{"formula": "interstitial H near the Al₂O₃/In-terminated InAs(001) interface", "case": "0.9 Å into the amorphous Al2O3 from interface 2, the lower cation-terminated (001) face of InAs against Al2O3, bonded to 1 O at charge +1, bonded to 1 Al at charge -1", "xc": "HISS", "remark": "one site in one model; one charge is only metastable; includes a wider rearrangement of the stack; not converged with the cell's size; its depth differs with its charge; the same calculation in HSE06 missed its lab check", "transition level above valence band of InAs (+1/-1) [eV]": 1.83}